First-principles data

Calculations on Sc$_6$Rh$_8$Ir$_8$Ge$_7$ in #225 with r2SCAN yield a density of 11.60 g/cm³, an energy above competing phases of 86 meV/atom, a cohesive energy of 5.98 eV/atom and a states at Fermi level of 0.49 per eV per atom.